Computed values

| formula | symmetry | system | method | remark | result |
|---|---|---|---|---|---|
| ordered Ga0.5Al0.5N | P3m1, no. 156 | at a pressure of 6 GPa | PET-OMAD-S (machine-learned potential) | - | volume 10.6 Å³/atom |
| In3NSb2 | P3m1, no. 156 | - | DFT (r2SCAN) | without LO-TO splitting | top optical phonon 500 cm-1 |
| Ga3AlSbN3 | Pm | - | DFT-PBEsol | without LO-TO splitting | top optical phonon 774 cm-1 |
| CGe3Si6 | Imm2 | - | PET-OMAD-S (machine-learned potential) | - | bulk modulus 92 GPa |
| Be2Cs2Br5Cl | Cm, no. 8 | - | RS-DDH | - | computed band gap 7.62 eV |
| Ga2Ca3As4 | C2/c, no. 15 | - | HISS | - | computed band gap 1.52 eV |
| CoIrSb2Te2 | P21 | - | DFT (r2SCAN) | - | volume 21.4 Å³/atom |
| AlTlPAs | R3m, no. 160 | - | sX-LDA | - | computed smallest direct gap 0.333 eV |